Calculated properties

Hf2TiRh3 [P4/mmm], (110) surface, 8.7 Å film by r2SCAN+SOC (remark: doubtful: it includes the strain energy of another functional's geometry) -> E_surf 1.74 J/m2
Ag₃Cu₇ [P4/mmm], (101) surface, 11.2 Å film by vdW-DF2 (remark: doubtful: it includes the strain energy of another functional's geometry) -> E_surf 0.75 J/m2